DFT results

With AM05, we obtain for Y6N5F (space group C2/m) a density of states N(E) averaged over approximately E_F ± 0.4 eV of 0.207 states/eV per atom.
With HSE06, we obtain for Zn3Al (space group I4/mmm, tetragonal) a density of states N(E) averaged over approximately E_F ± 0.4 eV of 0.289 states/eV per atom.
With LDA, we obtain for Mg substituting for Ga (next to 3 N) in Ga4N3As (space group Cm) (1 in 16) a density of states N(E) averaged over approximately E_F ± 0.4 eV of 0.063 states/eV per atom.
With PBEsol, we obtain for L12 TaIr3 (space group Pm-3m) a density of states N(E) averaged over approximately E_F ± 0.4 eV of 0.409 states/eV per atom.
Calculations on Sb replacing Se (site 4 of 8) in WTiMo2Se8 (space group Cm, monoclinic) (site fraction 1/16) with rVV10 yield a density of states N(E) averaged over approximately E_F ± 0.4 eV of 0.379 states/eV per atom.
With PBEsol, we obtain for Ru replacing Rh (next to 12 Rh) in Rh3Pd (space group P4/mmm, tetragonal) (site fraction 1/24) a density of states N(E) averaged over approximately E_F ± 0.4 eV of 1.395 states/eV per atom.
With TASK, we obtain for a neutral Te vacancy in Hf3S4Te2 (space group P-3m1) (36-atom cell) a density of states N(E) averaged over approximately E_F ± 0.4 eV of 0.165 states/eV per atom.
Calculations on CmO (space group Fm-3m) with HSEsol (remark: not the ground state; doubtful) yield a density of states N(E) averaged over approximately E_F ± 0.4 eV of 0.347 states/eV per atom and an electron spin polarization in an energy window around E_F of -20.89 %.
Calculations on a neutral Al vacancy (4-fold site) in Sr2Pt4CuAl3 (space group P-4m2, tetragonal) (30-atom simulation cell) with r2SCAN+SOC yield a density of states N(E) averaged over approximately E_F ± 0.4 eV of 0.387 states/eV per atom.
With PBEsol, we obtain for Ru5CuAl6 (space group C2/m, monoclinic) a density of states N(E) averaged over approximately E_F ± 0.4 eV of 0.559 states/eV per atom.
With r2SCAN, we obtain for a neutral Co-on-Hf antisite defect in HfCoSn (space group P-62c, hexagonal) (36-atom simulation cell) a density of states N(E) averaged over approximately E_F ± 0.4 eV of 0.394 states/eV per atom, an electron spin polarization in an energy window around E_F of -6.35 %, a total spin magnetic moment of the cell of 6.954 μ_B and a maximum site-projected spin moment of 2.054 μ_B.
Calculations on a neutral Cu vacancy (site 4 of 4) in SrCu3 (space group C2/m) (36-atom cell) with PBEsol yield a density of states N(E) averaged over approximately E_F ± 0.4 eV of 0.455 states/eV per atom.
Calculations on C substituting for O in RuO2 (space group P42/mnm) (1 in 16) with BEEF-vdW yield a density of states N(E) averaged over approximately E_F ± 0.4 eV of 0.686 states/eV per atom.
With optPBE-vdW, we obtain for Sb substituting for Ge (next to 2 Ge and 2 Sn) in Sn3Ge5C2 (space group Imm2) (1 in 25) a density of states N(E) averaged over approximately E_F ± 0.4 eV of 0.205 states/eV per atom.
Calculations on a neutral Au vacancy in ZrAuCu4 (space group F-43m, cubic) (24-atom simulation cell) with r2SCAN yield a density of states N(E) averaged over approximately E_F ± 0.4 eV of 0.463 states/eV per atom.
Calculations on a neutral O vacancy (next to 2 Ga and 2 V) in VGa2O4 (space group Imma, orthorhombic) (28-atom simulation cell) with HSE06 yield a density of states N(E) averaged over approximately E_F ± 0.4 eV of 0.009 states/eV per atom, a total spin magnetic moment of the cell of 0.000 μ_B and a maximum site-projected spin moment of 2.307 μ_B.
With r2SCAN+rVV10, we obtain for Ta3NbV2C6 (space group P3m1, trigonal) a density of states N(E) averaged over approximately E_F ± 0.4 eV of 0.386 states/eV per atom.
With r2SCAN, we obtain for W replacing Mo in molybdenum monophosphide (space group P3m1, trigonal) (site fraction 1/18) a density of states N(E) averaged over approximately E_F ± 0.4 eV of 0.392 states/eV per atom.
Calculations on a neutral Nb vacancy in La2Nb2O5S2 (space group I4/mmm, tetragonal) (33-atom simulation cell) with r2SCAN yield a density of states N(E) averaged over approximately E_F ± 0.4 eV of 0.077 states/eV per atom.
Calculations on Zn substituting for Ti in 1T-TiTe2 (space group P-3m1) (1 in 9) with r2SCAN+D3(BJ)+SOC yield a density of states N(E) averaged over approximately E_F ± 0.4 eV of 0.442 states/eV per atom.
With MS-B86bl, we obtain for a neutral Sb vacancy (next to 2 Ba, 3 Ga and 1 Sn) in BaGaSnSb3 (space group P2_1/m, monoclinic) (24-atom simulation cell) a density of states N(E) averaged over approximately E_F ± 0.4 eV of 0.359 states/eV per atom.
With r2SCAN+SOC, we obtain for AuAgCuIn (space group P3m1, trigonal) a density of states N(E) averaged over approximately E_F ± 0.4 eV of 0.268 states/eV per atom.
Calculations on LaScPd10Ge4 (space group C2/m) with TM yield a density of states N(E) averaged over approximately E_F ± 0.4 eV of 0.469 states/eV per atom.
With r2SCAN, we obtain for Si replacing Ga (next to 8 Ga, 2 Mg and 2 Zn) in MgZnGa6 (space group P4/mmm, tetragonal) (site fraction 1/24) a density of states N(E) averaged over approximately E_F ± 0.4 eV of 0.338 states/eV per atom.
Calculations on Te substituting for S (site 1 of 2) in Sc4SiS3 (space group I4/mmm) (1 in 12) with SCAN+rVV10 yield a density of states N(E) averaged over approximately E_F ± 0.4 eV of 0.370 states/eV per atom.
Calculations on Pd2Ge (space group I4/mmm, tetragonal) with AM05 yield a density of states N(E) averaged over approximately E_F ± 0.4 eV of 0.360 states/eV per atom.
Calculations on Ti5Nb5Mo2 (space group C2/m, monoclinic) with HSE06 yield a density of states N(E) averaged over approximately E_F ± 0.4 eV of 0.981 states/eV per atom.
With BEEF-vdW, we obtain for Hf replacing Zr (8-fold site) in Zr5Pb3 (space group P6_3/mcm, hexagonal) (with 10% hafnium) a density of states N(E) averaged over approximately E_F ± 0.4 eV of 0.737 states/eV per atom.
With mTASK, we obtain for a neutral As vacancy in Pt5TlAs (space group P4/mmm, tetragonal) (28-atom simulation cell) a density of states N(E) averaged over approximately E_F ± 0.4 eV of 0.533 states/eV per atom.
Calculations on a neutral As-on-Sc antisite (next to 3 As and 3 Te) in Sc8SiAs3Te4 (space group R-3m) (32-atom cell) with r2SCAN yield a density of states N(E) averaged over approximately E_F ± 0.4 eV of 0.373 states/eV per atom.
Calculations on a neutral W vacancy in NbWTe4 (space group P-3m1) (48-atom cell) with r2SCAN+SOC (remark: doubtful: the cells may differ in a second way, such as a distortion that only some of them made, so their differences needn't come from the stated change) yield a density of states N(E) averaged over approximately E_F ± 0.4 eV of 0.569 states/eV per atom.
Calculations on a neutral Ni vacancy in Sc3Pd2Ni (space group P4/mmm, tetragonal) (24-atom simulation cell) with r2SCAN+rVV10 yield a density of states N(E) averaged over approximately E_F ± 0.4 eV of 0.655 states/eV per atom.